First-principles data

formula; symmetry; system; theory; remark; result
amorphous Ga-Zn oxide (Ga:Zn = 1:1); -; O atom (neighbours Ga at 1.89 Å (which has 4 O), Ga at 1.89 Å (4 O), Zn at 2.09 Å (5 O), Zn at 2.16 Å (4 O)), defect-free, quenched sample 5, 1 eV broadening, energy scale calibrated to ZnO's measured peak; r2SCAN with a full core hole; "such values missed their lab check; a learned potential made the glass"; "photon energy at which the O K-edge absorption cross section first reaches 0.25 Mb 533.13 eV; centroid energy of the O K-edge absorption spectrum between 528 and 548 eV 538.56 eV; location of the 1st of 2 maxima in the O K-edge absorption cross-section 535.3 eV; O K-edge XAS peak position (peak 2 of 2) 544.2 eV"
Mo at the Ir(111)/TaN(0001) coincidence interface with Ta-terminated WC-type TaN; -; one solute atom per 1.02 nm², matched at 16:13 surface cells, rotated by 13.9°, TaN strained by 2.7% and 2.7%; r²SCAN; "this method missed its lab check; an idealized interface, with no sites tried inside the TaN; the host has moments that may be an artifact; the conductor would break within itself first"; "ΔW_sep per solute atom (Rice-Wang), solute on the TaN fracture surface, negative for embrittlement 1.77 eV; ΔW_sep/A, solute on the TaN fracture surface 0.28 J/m²"
gas-phase abstraction from SiH(CH3)3 by atomic chlorine to form SiH(CH2)(CH3)2 and HCl; -; -; ωB97X-D3(BJ); -; "length of the newly formed Cl–H bond in the second product 1.28 Å; Mayer bond order of the new Cl-H bond in the second product 0.99; Cl Hirshfeld charge (product 2) -0.13 e"
gaseous Co(CF3)(CO)3; -; name: tricarbonyl(trifluoromethyl)cobalt; ωB97M-V//ωB97X-D3(BJ); "not checked against measurements; a ground state's spin is unsure"; "adiabatic IP 7.62 eV; EA_vert 1.38 eV"
β-trisilicon tetranitride; P63/m; vacancy–carbon complex (VN–CSi), on the N site with 3 Si neighbours at a mean 1.73 Å, net spin 1 μB at charge +2 and 0 μB at charge +1; DD-r2SCAN; "one charge is never the lowest (negative U); such barriers missed their lab check, and real ones can be far lower"; "classical thermal barrier for hole capture from the 1D configuration-coordinate model, starting charge state +1 0.05 eV; hole capture barrier from Marcus theory (initial charge state +1) 0.06 eV"
GaN (gallium mononitride); -; cadmium–calcium complex (CdGa–CaGa), charge -1, spin 1/2, about Cs symmetry, nucleus: Ca with 4 N at 2.21 to 2.25 Å, part of the defect, 2.24 Å from the atom with the most spin; HSE06; -; "⁴³Ca nuclear quadrupole coupling constant -2.46 MHz; electric field gradient asymmetry parameter 0.68; Voronoi spin population of the atom 0.035 electrons; s-projected spin magnetization within the atom's PAW sphere 0.005 electrons; net p-electron spin within the atom's projector augmented-wave sphere 0.009 electrons; d-projected spin magnetization within the atom's PAW sphere 0.022 electrons"
cubic BN (F-43m) doped with Si on 3.12% of the N sites (2.7×10²¹ cm⁻³); -; periodic array of neutral dopants, at the undoped r2SCAN lattice, site symmetry 3m, no spin-orbit coupling; LAK on r2SCAN geometries; "not checked against measurements; another form is close in energy, and other methods may prefer it"; "calculated mean energy of the lowest minority-spin Si p level in the gap (above the valence band edge) 1.93 eV; calculated bottom of the lowest minority-spin Si p level in the gap (above the valence band edge) 1.70 eV; calculated top of the lowest minority-spin Si p level in the gap (above the valence band edge) 2.17 eV; filling of the lowest minority-spin Si p level in the gap 100 %; share on Si of the lowest minority-spin Si p level in the gap 27 %"
clean Ir(111); -; ordered monolayer of the thiol C12H10S (R-SH → RS* + ½ H2, R = biphenyl-4-yl), 5.24 molecules per nm², 2 per cell; rev-vdW-DF2; not checked against measurements; Φ_bare 5.78 eV
amorphous 2:3:1 indium-gallium-zinc oxide; -; "Ga atom (bonded to 4 O; 3.90 Å from the defect) at an O vacancy holding one H (charge +1; as H on metal; the missing O was bonded to 1 In, 1 Ga and 1 Zn; nearest metals In at 1.7 Å, Zn at 2.1 Å, Ga at 2.4 Å, In at 3.2 Å and In at 3.4 Å)"; r²SCAN; "not checked against measurements; a learned potential made the glass; includes a lasting rearrangement of the glass; without the cell's charged background, about 0.2 eV higher per unit of positive charge; with the core hole its sign may differ"; "Ga 1s binding energy shift without final-state effects, relative to the Ga average in the defect-free film 0.11 eV; change in the atom's initial-state Ga 1s binding energy on introducing the defect -0.20 eV"
amorphous In-Zn oxide (In:Zn = 1:5); -; "Zn atom (bonded to 4 O and 1 H; to 4 O without the defect; 1.89 Å from the defect) at an O vacancy with one H 3.5 Å away (charge -1; as H on metal; the missing O was bonded to 1 In and 3 Zn; the metals nearest to the vacant site are In at 1.6 Å, Zn at 1.9 Å, Zn at 2.6 Å, Zn at 2.6 Å and Zn at 3.0 Å)"; LAK on r2SCAN geometries; "such values missed their lab check; a learned potential made the glass; metals trap two of the electrons, and in HSE06 such forms are almost never as stable as charge +1; includes a lasting rearrangement of the glass"; ⁶⁷Zn quadrupolar coupling constant C_Q 14.5 MHz
amorphous Ga-Zn-O with Ga:Zn = 5:1; -; "Ga atom (with a share of the trapped electrons; neighbours O at 1.85, 1.86 and 1.90 Å; nearest metal Ga at 2.39 Å; 3.2 Å from the defect) at interstitial H (charge -1; as a hydroxyl; nearest metals Ga at 2.5 Å, Ga at 2.5 Å, Ga at 2.5 Å, Zn at 2.6 Å and Ga at 3.2 Å)"; r²SCAN; "such values missed their lab check; a learned potential made the glass; metals trap two of the electrons"; "⁷¹Ga quadrupole coupling constant (C_Q) -21.9 MHz; quadrupolar asymmetry parameter ηQ 0.73"
gaseous MoCl5(py); -; name: pentachloro(pyridine)molybdenum; ωB97M-V//ωB97X-D3(BJ); not checked against measurements; EA_vert 3.71 eV
first transition state in the aqueous cleavage of the Si-O bond of Si(CH2Cl)(CH3)2-OSiH3 (a cluster model of a silylated oxide or low-k film) by water; -; "3 further explicit waters, in pure water, associative path; at this point: Si-O forms"; B3LYP-D4/C-PCM; -; "silicon–oxygen separation along the bond to the leaving group 1.781 Å; imaginary frequency magnitude 62 cm-1; silicon–oxygen separation along the forming bond 1.970 Å; entering group–reaction centre–leaving group angle 79 degrees"
wurtzite GaN with In on 16.7% of the cation sites; -; (0001) film at +2% biaxial strain, one quasi-random Ga40In8N48 cell, uniform polarization reversal through the layered hexagonal structure; r²SCAN; "the same calculation in r2SCAN+rVV10 missed its lab check; real films switch at far lower fields"; "intrinsic switching field from the maximum slope of the energy path, forward 36.9 MV/cm; Ec (intrinsic, max. path slope, backward) 36.9 MV/cm"
clean Pt(111); -; "surface Pt atom (bonded to 9 Pt, and to Co of the adsorbate; level with the adsorbate-free surface's top heavy atom) beside the adsorbed product of the step CoCp(CO)2 → Co(C5H5)(CO)* + CO*, coverage 0.94 per nm²"; r2SCAN ΔSCF on r2SCAN+rVV10 geometries; "its lab check passed, but had no case like this; not fully relaxed in its magnetic state; the product may have lower forms"; "Pt 4f7/2 core-level binding energy relative to EF (calibrated against one experimental peak) 71.10 eV; Pt 4f7/2 chemical shift referenced to the substrate's own Pt 4f7/2 line 0.04 eV; initial-state term of ΔEB(Pt 4f7/2) relative to the substrate line -0.09 eV; core-hole screening contribution to the Pt 4f7/2 BE shift relative to the substrate signal 0.13 eV"
reactant complex of the gas-phase abstraction Pt(MeCp)(CH3)3 + Br → Pt(MeCp)(CH2)(CH3)2 + HBr; -; doublet; ωB97X-D3(BJ); -; "d(C–H) for the bond broken by the reaction 1.10 Å; MBO of the C–H bond that breaks in the reaction 0.95; Br–H separation for the bond created by the reaction 2.99 Å; Mayer bond index of the Br-H bond that the reaction creates 0.00"
O vacancy close to the o-HfO2(100)/a-SiO2 heterointerface; -; 0.3 Å into the orthorhombic HfO2 from interface 1, total charge 0, reaction: the O vacancy + H2 → 2 H on its cations; HISS; "one path at one site in one model; the bonds that change differ from those named; not checked against measurements"; "initial-state energy on the reaction path, measured from the bare neutral site and isolated H2 0.17 eV; energy at the top of the minimum-energy path relative to the unreacted neutral site and isolated H2 1.64 eV; energy of the final state with respect to the neutral site plus free H2 -0.41 eV"
near-interface hydrogen interstitial in a-HfO2/ML-MoS2; -; 0.4 Å into the monolayer MoS2 from interface 2, bonded to 1 O at charge +1, bonded to 1 Hf at charge -1; HISS; "one site in one model; the same calculation in HSE06 missed its lab check"; effective correlation energy U (negative for negative-U behavior), charge state 0 -2.35 eV
gas-phase abstraction Rh(EtCp)(cod) + CH3 → Rh(cyclo[C(CH2CH2)CHCHCHCH])(cod) + CH4; -; cod: 1,5-cyclooctadiene; ωB97X-D3(BJ); -; "distance between the C and H atoms of the reacting bond in the first reactant 1.10 Å; BO_Mayer(C–H) of the reacting bond in reactant 1 0.97; Hirshfeld stockholder charge of the first reactant's rhodium atom 0.35 e; Hirshfeld charge of the reaction-site C atom in the first reactant -0.12 e"
α-aluminum(III) oxide; -; oxygen–hafnium complex (O(i)–Hf(Al)), charge 0, spin 1/2, about C1 symmetry, nucleus: Hf with 7 O at 2.00 to 2.21 Å, part of the defect, 3.8 Å from the atom with the most spin; HSE06; this charge is never the stable one; "Voronoi spin population of the atom 0.017 electrons; s-projected spin magnetization within the atom's PAW sphere 0.001 electrons; net p-electron spin within the atom's projector augmented-wave sphere 0.002 electrons; d-projected spin magnetization within the atom's PAW sphere 0.017 electrons"
C diffusion along the Cu(111)/N-terminated WC-type TaN(0001) coincidence interface; -; matched at 4:3 surface cells, rotated by 30°, TaN strained by -0.6% and -0.6%; RPBE; "the same calculation in r2SCAN missed its lab check; an idealized interface"; "Ea along [-101], with any defect formation energy included 1.16 eV; Ea along [1-21], with any defect formation energy included 1.16 eV; change in diffusion activation energy from bulk to boundary (direction of lowest activation energy) 0.10 eV; effective boundary activation energy with segregation, Qgb + E_seg, minus the bulk activation energy (lowest-Q direction) -0.21 eV"
single Pt atom adsorbed at the B step edge (triangular microfacet) of Os(0001); -; -; transition-state theory on RPBE with r2SCAN+rVV10's prefactor; the same calculation in r2SCAN+rVV10 missed its lab check on barriers; "single-path rate of terrace migration by hopping at 25 °C 2.9e+06 s⁻¹; single-path rate of terrace migration by hopping at 100 °C 4.4e+07 s⁻¹; single-path rate of terrace migration by hopping at 250 °C 9.6e+08 s⁻¹; single-path rate of terrace migration by hopping at 400 °C 5.3e+09 s⁻¹"
CH3OH(ads) → CH2OH(ads) + H(ads) on Me-amd-precovered (2.5 nm⁻²) Rh(111); -; 1.57 nm² cell, Me-amd: N,N'-dimethylacetamidinate; r2SCAN+rVV10//rev-vdW-DF2; "the same calculation in rev-vdW-DF2 missed its lab check on clean surfaces' barriers; the slab's lower magnetic state isn't used; it binds differently on the clean surface; the clean surface's cell may differ in width"; difference in gas-referenced transition-state energy between the covered and clean surfaces (covered − clean) 0.11 eV
zinc blende AlN with Li on 12.5% of the cation sites and Ta on 12.5% of the cation sites; -; stress-free, one quasi-random Al36Li6Ta6N48 cell; PBEsol; the same calculation in HSE06 missed its lab check; calculated energy gap (counting any defect levels) 0.74 eV